W₃MoS₃Se₅ [P3m1, No. 156], 3 GPa
functional: rVV10
lowest optical phonon at the zone centre (negative if imaginary): 20.75 cm⁻¹

K₂NaInBr₄ [P2/m, No. 10]
functional: SevenNet-l3i5 (machine-learned potential)
lowest optical phonon at the zone centre (negative if imaginary): 32.60 cm⁻¹

K₄OBrI [I4mm, No. 107]
functional: r²SCAN
lowest optical phonon at the zone centre (negative if imaginary): 46.77 cm⁻¹
mean electronic relative permittivity: 2.665
long-wavelength refractive index (mean over directions): 1.633

TiPtCu₄ [F4̄3m, No. 216], applied [110]–[001] shear of +3%
functional: PET-OMat-S (machine-learned potential)
lowest optical phonon at the zone centre (negative if imaginary): 67.00 cm⁻¹

wurtzite BP [P63mc], +1.6% uniaxial strain along [0001]
functional: r²SCAN
lowest optical phonon at the zone centre (negative if imaginary): 228.1 cm⁻¹
mean lattice thermal conductivity at 300 K: 369.0 W/(m K)
lattice thermal conductivity across the c axis at 300 K: 400.2 W/(m K)
lattice thermal conductivity along the c axis at 300 K: 306.7 W/(m K)
mean lattice thermal conductivity at 300 K with a single isotope of each element: 403.1 W/(m K)
experiment: unstrained BP (zincblende, F-43m): thermal conductivity = 4.6 W/(cm K), or 460 W/(m K)

Cd₂MgHg₂ZnS₆ [Cm, No. 8], biaxially strained by -3% in the (001) plane, cell otherwise fixed
functional: r²SCAN
lowest optical phonon at the zone centre (negative if imaginary): 10.25 cm⁻¹
mean electronic relative permittivity: 5.877
long-wavelength refractive index (mean over directions): 2.424

LiSrP [P6̄m2, No. 187], biaxially strained by +2.4% in the (112̄0) plane, cell otherwise fixed
functional: r²SCAN
lowest optical phonon at the zone centre (negative if imaginary): 109.6 cm⁻¹

SrAl₂P₂ [P6₃/mmc, No. 194]
functional: optPBE-vdW
lowest optical phonon at the zone centre (negative if imaginary): 54.61 cm⁻¹

Sc₃S₂ [R3̄m, No. 166], applied [112̄0]–[0001] shear of +4.5%
functional: HSE06
lowest optical phonon at the zone centre (negative if imaginary): 127.0 cm⁻¹

Mo₃Se₃S₂Te [P1, No. 1]
functional: rVV10
lowest optical phonon at the zone centre (negative if imaginary): 64.54 cm⁻¹

Ni₆Ge₂Si [P6̄2m, No. 189]
functional: PBEsol
lowest optical phonon at the zone centre (negative if imaginary): 115.5 cm⁻¹
resistivity from phonons at 300 K (in the basal plane): 19.04 μΩ cm
resistivity from phonons at 300 K (along c): 13.21 μΩ cm
electron-phonon coupling constant λ: 0.230
electrons' mean free path at 300 K: 9.889 nm

MnP-type nickel monosilicide [Pnma, No. 62], +2% uniaxial deformation along [100]
functional: SevenNet-l3i5 (machine-learned potential)
lowest optical phonon at the zone centre (negative if imaginary): 130.5 cm⁻¹

BaAgI5Br [P1]
functional: PBEsol
lowest optical phonon at the zone centre (negative if imaginary): 27.14 cm⁻¹

GeCO₂Cl [C2/m, No. 12]
functional: r²SCAN
lowest optical phonon at the zone centre (negative if imaginary): 43.73 cm⁻¹
mean electronic relative permittivity: 3.124
long-wavelength refractive index (mean over directions): 1.767

Ag₂ZnPbTe₄ [I4̄2m, No. 121]
functional: PBEsol
lowest optical phonon at the zone centre (negative if imaginary): 32.31 cm⁻¹

In₂GaP₃ [Cmc2₁, No. 36]
functional: r²SCAN
lowest optical phonon at the zone centre (negative if imaginary): 51.54 cm⁻¹
mean lattice thermal conductivity at 300 K: 35.61 W/(m K)
mean lattice thermal conductivity at 300 K with a single isotope of each element: 36.25 W/(m K)

BaTa₂F₆ [P3̄1m, No. 162], same cell size and shape as BaV₂F₆
functional: r²SCAN
lowest optical phonon at the zone centre (negative if imaginary): -143.1 cm⁻¹

CaCu4In [F-43m], -0.75% uniaxial strain along [001]
functional: HSE03
lowest optical phonon at the zone centre (negative if imaginary): 99.30 cm⁻¹

LaNiAs [I41md]
functional: HSE06
lowest optical phonon at the zone centre (negative if imaginary): 72.39 cm⁻¹

HfIr2Ga [I4/mmm], -2.4% biaxial strain in the (001) plane
functional: PBEsol
lowest optical phonon at the zone centre (negative if imaginary): 123.6 cm⁻¹

Mg₂Cd₃SeTe₄ [R3m, No. 160], (101̄0) in-plane biaxial strain of +2.4%
functional: HSE06
lowest optical phonon at the zone centre (negative if imaginary): 23.21 cm⁻¹

RbCdInBr6 [P312]
functional: r²SCAN+D3(BJ)-ATM
lowest optical phonon at the zone centre (negative if imaginary): 34.24 cm⁻¹
mean electronic relative permittivity: 3.094
long-wavelength refractive index (mean over directions): 1.759
birefringence (extraordinary less ordinary index): -0.137

LaMoN₃ [Pmc2₁, No. 26], -1.6% uniaxial deformation along [010]
functional: PBEsol
lowest optical phonon at the zone centre (negative if imaginary): -183.5 cm⁻¹

M'-yttrium orthotantalate, (100) in-plane biaxial strain of -1%
functional: PBEsol
lowest optical phonon at the zone centre (negative if imaginary): 121.6 cm⁻¹
mean electronic relative permittivity: 4.722
long-wavelength refractive index (mean over directions): 2.173